Calculated properties

Within MACE-MPA-0 (machine-learned potential), RuIr2Si2 (space group P-3m1) (remark: without LO-TO splitting) is found to have a highest Γ-point phonon frequency of 345 cm^-1.